{"formula": "BaZnSe2", "sg": "Pnma", "xc": "GGA-PBEsol", "effective mass of electrons [m_e]": 0.46}
{"formula": "Cs2SrZn2S4", "sg": "C2/m", "xc": "optB88-vdW", "effective mass of electrons [m_e]": 0.28}
{"formula": "hexagonal As1 Na3 Sb2 Sr3", "sg": "P6̄2m, No. 189", "xc": "MS0", "effective mass of electrons [m_e]": 0.33}
{"formula": "monoclinic As4 Pd3 Pt1 Zr3", "sg": "Cm, No. 8", "xc": "GGA-PBEsol", "effective mass of electrons [m_e]": 0.42}